First-principles data

Al0.1875Ga0.8125P0.125Sb0.875/InAs0.875P0.125 on InAs(001); HSE06 with spin–orbit coupling; electron barrier from the first layer into the second -0.893 eV; hole barrier from the first layer into the second 0.485 eV; theoretical first layer's gap 0.789 eV; theoretical second layer's gap 0.382 eV
monolayer WTeSe stacked on monolayer WSe₂; r²SCAN+rVV10 with HSE06 band edges; electron barrier from the lower sheet into the upper -0.371 eV